Sr2Zn2GeSn (space group P-6m2) was studied in DFT (PBEsol), where its compression modulus equals 46 GPa.